Simulation summary

Crystal	Case	Theory	Remark	Result
Ni(CH₂CHCH₂)₂ adsorbed on the mixed aluminum/nickel-terminated (110) face of NiAl already covered with 2.1 CH₂CHCH₂ species per square nanometer	lateral cell area: 0.94 nm²	optB88-vdW//rev-vdW-DF2	the same calculation in rev-vdW-DF2 missed its lab check on clean surfaces	adsorption energy ΔE_ads (exothermic negative) -0.87 eV; coverage-induced change in adsorption energy from the clean surface (positive if weaker) 0.12 eV
AlEt3 adsorbed on fluorinated bixbyite In2O3(111), with 3.4 bridging F per nm²	coverage 0.56 per nm², intact	RPBE-D3//r2SCAN+rVV10	not checked against measurements; counts from the monomer, though the vapour can be largely dimers; at best metastable, as a reacted form is lower in r2SCAN+rVV10	adsorbate binding energy Eb (more negative = stronger binding) -1.63 eV
RhF6 adsorbed on Al/Rh-terminated RhAl(110) precovered with 9.9 F per nm²	1.01 nm² cell	optB88-vdW//rev-vdW-DF2	the same calculation in rev-vdW-DF2 missed its lab check on clean surfaces; the surface itself rearranges; the layer rearranges into a lower form than its reference; an adsorbed state may be short-lived; it may split as it lands; the layer has a lower arrangement that the search missed; the search may have missed a lower arrangement of the layer; may include a further rebuilding of the surface	adsorption energy ΔE_ads (exothermic negative) -7.54 eV
(CH₃)₂NNH₂ adsorbed on the Ir(111) surface precovered with 7.8 × 10^14 Cl atoms/cm²	lateral cell area: 1.03 nm²	optB88-vdW//rev-vdW-DF2	the same calculation in rev-vdW-DF2 missed its lab check on clean surfaces; the search may have missed a lower arrangement of the layer	adsorption energy ΔE_ads (exothermic negative) -1.42 eV; coverage-induced change in adsorption energy from the clean surface (positive if weaker) 0.40 eV
adsorbed SiH(CH₃)₃ on Mo(110) with preadsorbed (CH₃)₃CN at 2.9 per nm²	lateral cell area: 1.75 nm²	rev-vdW-DF2	this method missed its lab check on clean surfaces	adsorption energy ΔE_ads (exothermic negative) -0.38 eV
Al(N(CH3)2)3 adsorbed on Al-terminated D023-ZrAl3(110)	-	optB88-vdW//rev-vdW-DF2	the same calculation in rev-vdW-DF2 missed its lab check	adsorption energy ΔE_ads (exothermic negative) -2.92 eV; ΔE_form (ref. Al(s), CH₄(g), NH₃(g), H₂(g)) 1.71 eV
Co(acac)3 adsorbed on Si-terminated CoSi2(111) precovered with 5.4 Cl per nm²	1.49 nm² cell, acac: acetylacetonate	r2SCAN+rVV10//rev-vdW-DF2	the same calculation in rev-vdW-DF2 missed its lab check on clean surfaces	adsorption energy ΔE_ads (exothermic negative) -1.08 eV; coverage-induced change in adsorption energy from the clean surface (positive if weaker) 0.20 eV
dicobalt hexacarbonyl tert-butylacetylene adsorbed on bare rutile SnO2(110)	molecular adsorption, coverage 0.78 nm⁻²	r2SCAN+rVV10	not checked against measurements; depends on the slab's thickness	adsorbate binding energy Eb (more negative = stronger binding) -1.57 eV
HCOOH adsorbed on Rh(111) precovered with 1.3 hfac per nm²	1.57 nm² cell, hfac: hexafluoroacetylacetonate	r2SCAN+rVV10//rev-vdW-DF2	the same calculation in rev-vdW-DF2 missed its lab check on clean surfaces; the slab's lower magnetic state isn't used	adsorption energy ΔE_ads (exothermic negative) -1.12 eV
octafluorocyclobutane adsorbed on bare hexagonal La2O3(0001)	molecular adsorption, coverage 0.83 nm⁻²	HSE06-D3//r2SCAN+rVV10	not checked against measurements	adsorbate binding energy Eb (more negative = stronger binding) -0.51 eV
atomic Br adsorbed on Si-terminated Mo3Si(110) precovered with 17.7 Si per nm²	1.35 nm² cell	rev-vdW-DF2	this method missed its lab check on clean surfaces; the search may have missed a lower arrangement of the layer	adsorption energy ΔE_ads (exothermic negative) -3.06 eV; coverage-induced change in adsorption energy from the clean surface (positive if weaker) -0.12 eV
SiH₃Cl coadsorbed with a pre-existing acetylacetonate adlayer (2.6 acac per nm²) on a Co/Si-terminated CoSi(100) slab	1.56 nm² cell, acac: acetylacetonate	r2SCAN+rVV10//rev-vdW-DF2	the same calculation in rev-vdW-DF2 missed its lab check on clean surfaces; the slab's lower magnetic state isn't used	adsorption energy ΔE_ads (exothermic negative) -0.70 eV
HCHO adsorbed on Ru(0001) precovered with 2.9 tmm per nm²	1.02 nm² cell, tmm: trimethylenemethane	r2SCAN+rVV10//rev-vdW-DF2	the same calculation in rev-vdW-DF2 missed its lab check on clean surfaces	adsorption energy ΔE_ads (exothermic negative) -1.35 eV; coverage-induced change in adsorption energy from the clean surface (positive if weaker) 0.26 eV
N₂ on the fluorinated rutile TiO₂(110) surface carrying 5.2 terminal and 5.2 bridging F atoms per nm²	molecular adsorption, coverage 0.87 nm⁻²	ωB97M-V//r2SCAN+rVV10	not checked against measurements; depends on the slab's thickness; the surface is metastable, as it has a lower form	adsorbate binding energy Eb (more negative = stronger binding) -0.13 eV
SiHCl₃ on Ge(100)-(2×1) bearing an OH–H pair on every dimer in the same-side (non-alternating) arrangement along the row	molecular adsorption, coverage 0.78 nm⁻²	HSE06-D3//r2SCAN+rVV10	not checked against measurements; at best metastable, as a reacted form is lower in r2SCAN+rVV10	adsorbate binding energy Eb (more negative = stronger binding) -0.59 eV
Si₃H₈ on Si-terminated tetragonal MoSi₂(112) with 8.1 preadsorbed Cl atoms per nm²	lateral cell area: 1.24 nm²	optB88-vdW//rev-vdW-DF2	the same calculation in rev-vdW-DF2 missed its lab check on clean surfaces; the surface itself rearranges; the layer has a lower arrangement that the search missed; may include a further rebuilding of the surface	adsorption energy ΔE_ads (exothermic negative) -0.67 eV; coverage-induced change in adsorption energy from the clean surface (positive if weaker) -0.03 eV
RuO₄ on Al-terminated RuAl(100) with 16.7 H atoms per nm² preadsorbed	lateral cell area: 1.07 nm²	r2SCAN+rVV10//rev-vdW-DF2	the same calculation in rev-vdW-DF2 missed its lab check on clean surfaces; the surface itself rearranges; the layer rearranges into a higher form than its reference, and a lower one may exist	adsorption energy ΔE_ads (exothermic negative) -8.40 eV; coverage-induced change in adsorption energy from the clean surface (positive if weaker) -0.12 eV
OH on the unpassivated, W-terminated (0001) surface of WC	molecular adsorption, coverage 1.14 nm⁻²	r2SCAN+rVV10	this method missed its lab check; at best metastable, as a reacted form is lower in r2SCAN+rVV10	adsorbate binding energy Eb (more negative = stronger binding) -4.87 eV
RuO₄ on alpha-cristobalite SiO₂(101) bearing 4.9 surface F per nm²	molecular adsorption, coverage 0.61 nm⁻²	CCSD(T)-corrected RPA+rSE//r2SCAN+rVV10	not checked against measurements	adsorbate binding energy Eb (more negative = stronger binding) -0.34 eV
atomic Cl on PtSi(011) (axes b < a < c, Si-terminated) precovered with 4.4 PF₃ per square nanometre	lateral cell area: 1.58 nm²	optB88-vdW//rev-vdW-DF2	the same calculation in rev-vdW-DF2 missed its lab check on clean surfaces; the layer has a lower arrangement that the search missed; the search may have missed a lower arrangement of the layer	adsorption energy ΔE_ads (exothermic negative) -3.80 eV
NbF₅* on Si-terminated NbSi₂(101̄2) precovered with 13.7 Si*/nm²	lateral cell area: 1.53 nm²	RPBE//rev-vdW-DF2	the same calculation in rev-vdW-DF2 missed its lab check on clean surfaces; a ligand has nearly left the adsorbed molecule; the layer has a lower arrangement that the search missed	adsorption energy ΔE_ads (exothermic negative) -0.21 eV; coverage-induced change in adsorption energy from the clean surface (positive if weaker) -0.88 eV
Al(CH3CH(CH2)CH3)3 adsorbed on Al-terminated θ-CuAl2(001) precovered with 2.7 (Cp) per nm²	lateral cell area: 1.83 nm²	r2SCAN+rVV10//rev-vdW-DF2	the same calculation in rev-vdW-DF2 missed its lab check on clean surfaces	adsorption energy ΔE_ads (exothermic negative) -1.34 eV
dicobalt hexacarbonyl tert-butylacetylene adsorbed on Si(111), with one Cl on each top Si atom	molecular adsorption, coverage 0.87 nm⁻²	rev-vdW-DF2//r2SCAN+rVV10	not checked against measurements	adsorbate binding energy Eb (more negative = stronger binding) -0.65 eV
AlClI2 adsorbed on Al/Cu-terminated η2-CuAl(001) (axes b < c < a)	-	RPBE//rev-vdW-DF2	the same calculation in rev-vdW-DF2 missed its lab check	adsorption energy ΔE_ads (exothermic negative) -1.45 eV; ΔE_form (ref. Al(s), HCl(g), HI(g), H₂(g)) -4.19 eV
N₂ adsorbed on the clean Pt(111) surface	molecular adsorption, coverage 0.94 nm⁻²	r2SCAN+rVV10	this method missed its lab check	adsorbate binding energy Eb (more negative = stronger binding) -0.38 eV
PH₃ on hydroxylated MgO(111) (13.1 μ-OH per nm²)	molecular adsorption, coverage 1.09 nm⁻²	r2SCAN+rVV10	not checked against measurements	adsorbate binding energy Eb (more negative = stronger binding) -0.20 eV
aniline adsorbed on fluorinated rutile GeO2(110), with 5.6 terminal F and 5.6 bridging F per nm²	molecular adsorption, coverage 0.93 nm⁻²	r2SCAN+rVV10	not checked against measurements; the gap nearly closes, so it's sensitive to the cell and method; depends on the slab's thickness	adsorbate binding energy Eb (more negative = stronger binding) -0.96 eV
BCl₃ on NH₂/H-terminated GaN(101̄0), one NH₂ per top Ga and one H per top N	molecular adsorption, coverage 1.01 nm⁻²	r2SCAN+rVV10	not checked against measurements	adsorbate binding energy Eb (more negative = stronger binding) -1.97 eV
CH3 adsorbed on Si-terminated C54-TiSi2(111) precovered with 10.3 Cl per nm²	1.36 nm² cell	r2SCAN+rVV10//rev-vdW-DF2	the same calculation in rev-vdW-DF2 missed its lab check on clean surfaces; the surface itself rearranges; the layer rearranges into a lower form than its reference; an adsorbed state may be short-lived; the layer has a lower arrangement that the search missed; may include a further rebuilding of the surface	adsorption energy ΔE_ads (exothermic negative) -1.76 eV
Si₃H₈ adsorbed on Ru/Si-terminated CsCl-type RuSi(110) precovered with 14.4 Si per nm²	lateral cell area: 0.97 nm²	r2SCAN+rVV10//rev-vdW-DF2	the same calculation in rev-vdW-DF2 missed its lab check on clean surfaces	adsorption energy ΔE_ads (exothermic negative) -0.52 eV
adsorbed C₂H₆ on clean GaAs(110)	molecular adsorption, coverage 0.74 nm⁻²	rev-vdW-DF2//r2SCAN+rVV10	the same calculation in r2SCAN+rVV10 missed its lab check	adsorbate binding energy Eb (more negative = stronger binding) -0.23 eV
CHF₃ on a suspended single layer of WS₂	molecular adsorption, coverage 0.72 nm⁻²	RPBE-D3//r2SCAN+rVV10	not checked against measurements	adsorbate binding energy Eb (more negative = stronger binding) -0.16 eV